- α-cristobalite SiO2(101) with 4.9 single silanols per nm², C atom (in C6H19HfInN3O2; bonded to 3 H and N; 4.9 Å above the adsorbate-free surface's top heavy atom; one of 5 alike) of the adsorbed product of the step In-O-H* + Hf(NMe2)4 → In-O-Hf(NMe2)3* + HNMe2 (earlier: InMe3 binds at O-H and loses Me as CH4, then H2O replaces the grafted group's Me with OH, releasing CH4 (twice)), coverage 0.61 per nm²: r²SCAN ΔSCF on r²SCAN+rVV10 geometries (remark: its lab check passed, but had no case like this; the product may have lower forms) C 1s binding energy (referenced to the vacuum level of the adsorbate-free surface, calibrated to one measured line) 291.83 eV